Sn4Ag3Au (space group P2/m) by PBEsol -> mean bond length between the Ag site and its 8 nearest neighbours 2.834 Å